- WF6 adsorbate on the Ti-terminated face of bare TiN(111), coverage 1.08 per nm², reacted: split into WF4 (on Ti) and 2 × F (on Ti), 2 W-F bonds opened: vdW-DF2 (remark: the same calculation in r2SCAN+rVV10 missed its lab check; other products may be lower) reactive adsorption energy from the gas (negative if exothermic) -7.46 eV
- a-In-Ga-Zn-O (In:Ga:Zn = 1:1:4) containing an H_i defect, Fermi level at the conduction band minimum, against ½H2: HSE06 (remark: a learned potential made the glass; not checked against measurements) standard deviation over sites of the formation energy (charge +1) 0.22 eV, standard deviation over sites of the formation energy (charge -1, counting only the hydride at -1) 0.31 eV
- clean a-HfO2 surface, reaction HfCl4 → HfCl3* + Cl* at a full inhibitor layer of (dimethylamino)trimethylsilane (bound by SiMe3(NMe2) → SiC3H9* + C2H6N*; 0.8 per nm²), 1.19 nm² cell: ωB97M-V//r²SCAN+rVV10 (remark: not checked against measurements; one patch of a glass that a learned potential made) reaction energy (from the separated reactants to the adsorbed products) -3.75 eV
- (Ca, O)-codoped AlN in the layered hexagonal structure (buckling fixed at zero, 4.17% cation and 4.17% anion substitution, respectively), stress-free, one quasi-random Al46Ca2N46O2 cell: HSE06 on r²SCAN+rVV10 geometries (remark: not checked against measurements) energy relative to the wurtzite phase 210.6 meV per formula unit
- single N-for-O substitution in an amorphous oxide with cation composition In:Ga:Zn = 2:3:1, at an O site originally bonded to Ga at 1.94 Å, Ga at 2.06 Å, In at 2.23 Å, In at 2.37 Å: HSE06 (relaxed in HSE06) (remark: a learned potential made the glass; not checked against measurements, and a related check on crystals missed; one site in one model) effective correlation energy U -1.08 eV
- the gas-phase oxidative addition Ir(CH2CHCH2)(CO)2 + SiH2Cl2 → IrH(CH2CHCH2)(SiHCl2)(CO)2: PW6B95-D3(BJ)//ωB97X-D3(BJ) (remark: the same calculation in ωB97M-V missed its lab check on activation energies) activation enthalpy at 298 K (from separated reactants, singlet path) -2.8 kJ/mol
- CHNH2 adsorbed on the Al-terminated Al3Ta(110) surface: optB88-vdW//rev-vdW-DF2 (remark: the same calculation in rev-vdW-DF2 missed its lab check) formation energy (against CH4(g), NH3(g) and H2(g)) 1.27 eV
- tetragonal P4mm KNbO3(001) ferroelectric capacitor with Pt(001) electrodes under short-circuit boundary conditions, 17 cation planes thick, ending in NbO2, fcc Pt strained to fit the film, abrupt single-domain model, at the interface that the polarization points away from: r²SCAN+rVV10 (remark: not checked against measurements) areal density of contacts from the film's O to the electrode's Pt 12.7 per nm², shortest length of contacts from the film's O to the electrode's Pt 2.19 Å, mean length of contacts from the film's O to the electrode's Pt 2.19 Å, areal density of contacts from the film's Nb to the electrode's Pt 25.4 per nm², shortest length of contacts from the film's Nb to the electrode's Pt 2.96 Å, mean length of contacts from the film's Nb to the electrode's Pt 2.96 Å
- Ti + Xe system (two neutral atoms in free space), lowest electronic state found, head-on collision, by centre-of-mass energy: scalar-relativistic LDA (remark: not checked against measurements) distance of closest approach (at 1000 eV) 0.613 Å, distance of closest approach (at 3000 eV) 0.4294 Å
- N at the coincidence interface of Rh(111) with bcc Ta(110), one solute atom per 0.75 nm², matched at 6:5 surface cells, rotated by 19.5°, Ta strained by -0.4% and -2.4%: r²SCAN (remark: not checked against measurements; an idealized interface, with no sites tried inside the Ta; the host has moments that may be an artifact; the conductor would break within itself first) free-surface segregation energy from an interstitial site in bulk Rh (negative if bound) (solute on the Rh fracture surface) -2.21 eV
- gas-phase dissociation FeCpH(CO) → FeCpH + CO: B2GP-PLYP-D3(BJ)//ωB97X-D3(BJ) (remark: not checked against measurements) bond dissociation energy at 0 K 1.07 eV
- the gas-phase ion-pair formation e⁻ + Se(NMe2) → Se⁻ + NMe2⁺ + e⁻: CCSD(T)//ωB97X-D3(BJ) (remark: not checked against measurements; a ground state's spin is unsure; the ion is taken intact, though it has a lower isomer) thermochemical threshold energy at 0 K 9.43 eV
- gas-phase activation of CH4 by Rh(acac) to give the oxidative addition product RhH(acac)(CH3), acac: acetylacetonate: transition-state theory with Eckart tunneling on CCSD(T)//ωB97X-D3(BJ) (remark: the same calculation in ωB97M-V missed its lab check on rates; a ground state's spin is unsure; needs a change of spin, so may be far slower; overstated, as the saddle lies below the reactants; may be far slower at low pressure; its basis overbinds saddles with such heavy atoms, so the barrier is probably too low) log10 of the rate constant in cm³ molecule⁻¹ s⁻¹ (100 °C, singlet path, high-pressure limit) -9.2, log10 of the rate constant in cm³ molecule⁻¹ s⁻¹ (200 °C, singlet path, high-pressure limit) -9.3, log10 of the rate constant in cm³ molecule⁻¹ s⁻¹ (300 °C, singlet path, high-pressure limit) -9.6, log10 of the rate constant in cm³ molecule⁻¹ s⁻¹ (400 °C, singlet path, high-pressure limit) -10.0
- short-circuited CoSi2(001)/Hf0.5Zr0.5O2(001)/CoSi2(001) capacitor with a ferroelectric Pca2_1 film and Si-terminated electrodes, 8 cation planes thick, ordered alloy, fluorite-type CoSi2 strained to fit the film, abrupt single-domain model, polarization counted from cubic fluorite, planes counted from the interface that the polarization points away from: r²SCAN+rVV10 (remark: not checked against measurements; the electrode is strained by up to 5.1%) mean cation Bader charge in cation plane 7 2.66 e, mean cation Bader charge in cation plane 8 2.30 e
- bare W(110), reaction MoCl5 → MoCl4* + Cl* at a full inhibitor layer of 1,2-ethanedithiol (bound by ethanedithiol → C2H4* + 2 S* + H2; 2.0 per nm²), 1.48 nm² cell: r²SCAN+rVV10 (remark: not checked against measurements; from a constrained structure, not a true saddle; the inhibitors move aside, over an unknown barrier) transition-state energy (relative to the separated reactants) -2.01 eV, shift of the transition-state energy by the inhibitor (inhibited less uninhibited surface, each at its best site) 4.75 eV
- gas-phase dipolar dissociation e⁻ + FeH2(CO) → FeH2⁻ + CO⁺ + e⁻: CCSD(T)//ωB97X-D3(BJ) (remark: not checked against measurements; a ground state's spin is unsure) thermochemical threshold energy at 0 K 13.52 eV